First-principles data

Crystal	Case	Functional	Remark	Initial-state Zn 1s core-level shift (CLS) from the mean Zn binding energy in the defect-free film [eV]	Defect-induced initial-state shift in the Zn 1s binding energy of the same atom [eV]
amorphous InGaZnO4 of low density (5.53 g/cm³)	Zn atom (bonded to 4 O; 3.31 Å from the defect) at an O vacancy holding one H (charge +1; as H on metal; the missing O was bonded to 3 In and 1 Zn; nearest metals In at 1.8 Å, In at 2.5 Å, In at 2.8 Å, In at 2.9 Å and Zn at 3.0 Å)	r2SCAN meta-GGA	not checked against measurements; a learned potential made the glass; without the cell's charged background, about 0.2 eV higher per unit of positive charge; with the core hole its sign may differ	0.39	0.18